Simulation summary

formula  symmetry  system  theory  remark  result
SnSiGe2  R3m, #160  Bi atom occupying a Sn lattice site (BiSn), +3% biaxial strain in the (0001) plane (cubic {111}), 1 in 7 substituted  DFT-PBE  -  density of states within about 0.4 eV of the Fermi level 0.148 states/eV per atom
cubic Laves phase V2Hf  -  Ti atom occupying a vanadium lattice site (Ti_V), 1 out of 16  DFT-PBE  doubtful  density of states within about 0.4 eV of the Fermi level 1.928 states/eV per atom
Si5C4Ge  Cm  neutral Si vacancy (site 4 of 5), 30-atom cell  DFT-r2SCAN  -  density of states within about 0.4 eV of the Fermi level 0.087 states/eV per atom
NiPd  C2/m, #12  -  DFT-PBEsol  -  density of states within about 0.4 eV of the Fermi level 1.453 states/eV per atom; spin polarisation near the Fermi level -58.89 %; largest spin moment on one atom 0.818 μB
B2 TiOs  Pm-3m  neutral Ti vacancy, 32-atom cell  DFT (LDA)  -  density of states within about 0.4 eV of the Fermi level 0.388 states/eV per atom
A15 PtNb3  Pm-3n, #223  Au atom occupying a Pt lattice site (AuPt), 1 out of 8  DFT-PBE  -  density of states within about 0.4 eV of the Fermi level 1.054 states/eV per atom
TiZrHfN3  P3m1, #156  neutral N-site vacancy (VN) (next to 3 Hf and 3 Ti), simulation box of 24 atoms  DFT-r2SCAN  -  density of states within about 0.4 eV of the Fermi level 0.372 states/eV per atom
TaNbAl6  C2/m  neutral Al vacancy (next to 8 Al, 3 Nb and 1 Ta), 24-atom cell  DFT-r2SCAN  -  density of states within about 0.4 eV of the Fermi level 0.365 states/eV per atom
Ni7Si4  P-6m2, #187  Pt atom occupying a Ni lattice site (PtNi) (next to 3 Si), 1 out of 21  LAK  -  density of states within about 0.4 eV of the Fermi level 0.478 states/eV per atom
indium bismuthide  P4/nmm, #129  -  DFT-PBEsol  -  density of states within about 0.4 eV of the Fermi level 0.330 states/eV per atom
Sn4S2Te5Se  Pm, #6  -  PBEsol+D3(BJ)  -  density of states within about 0.4 eV of the Fermi level 0.481 states/eV per atom
beta-brass (ZnCu)  Pm-3m, #221  Li atom occupying a Zn lattice site (LiZn), 25% Li-doped  WC  -  density of states within about 0.4 eV of the Fermi level 0.268 states/eV per atom